Calculated properties

PBE gives Zn3In2O6 (R3m) a net magnetization of 0.00 Bohr magnetons per atom.

r²SCAN predicts that Cs3PdH3 (P4/mmm) has a maximum phonon frequency ω_max at the Gamma point (no NAC) of 1782 cm^-1, a ν (strongest Raman line) of 264 cm^-1, a scattering efficiency S of the strongest band at Raman shifts above 50 cm⁻¹ of 1006.1 10⁻⁹ per cm and steradian, a differential Raman cross-section per unit volume summed over all non-LO lines above 50 cm⁻¹ of 1127.6 10⁻⁹ per cm and steradian and a Raman peak area ratio A_strongest/A_total for non-LO modes above 50 cm⁻¹ of 89 %.